First-principles data

At the DFT (r2SCAN) level, O-site Cl (site 6 of 9) in rhombohedral tricalcium silicate (R3m, rhombohedral) (1 of 15 replaced) shows a ΔE_sub of 5.02 eV. According to PBEsol+D3(BJ), In3Ga2P2As3 (R3m) has a calculated energy of the lowest unoccupied state relative to the highest occupied state of 0.000 eV.